InAl3As2Sb2 (space group R3m) was studied in HSE06 hybrid DFT, where its formation energy equals -0.36 eV per atom.

rhombohedral Ba2Ni2Rh (space group R-3m) was studied in r2SCAN meta-GGA, where its volume equals 29.4 Å³ per atom.

Within SevenNet-0 (machine-learned potential), orthorhombic Au5Cu6Mn (space group Immm) is found to have a formation energy of -0.02 eV per atom.

Mn on the Lu site (Mn_{Lu}) in M-type LuO4Ta (space group C2/c) (1 out of 4) was studied in BLYP, where its net spin moment of the cell equals 4 μB and its largest spin moment on one atom equals 3.635 μB.

Within GGA-PBEsol, rhombohedral Pt5W (space group R32) is found to have a lattice constant a of 4.793 Å, a lattice constant c of 13.59 Å, a density of 21.35 g/cm³, a mean distance to the nearest neighbour of 2.760 Å and a shortest distance between two atoms of 2.753 Å.

Within mBEEF, the neutral As self-interstitial (As_{i}) in monoclinic AsB6P5 (space group Cm) (24-atom cell, chemical potentials of the pure elements) (remark: doubtful: it includes the strain energy of another functional's geometry) is found to have a formation energy of 8.82 eV.

Ta on the Nb site (Ta_{Nb}) in double perovskite Ba2EuNbO6 (space group I4/m) (1 out of 4) was studied in GGA-PBEsol, where its lattice constant a equals 5.948 Å, its lattice constant c equals 8.552 Å, its mean distance from the doped site to its 6 nearest neighbours equals 1.995 Å and its change in volume per atom equals 0.051 %.

Sn on the Cu site (Sn_{Cu}) in orthorhombic Cu2S3Si (space group Cmc2_1) (1 out of 12) was studied in HSE06 hybrid DFT, where its substitution energy equals 2.79 eV.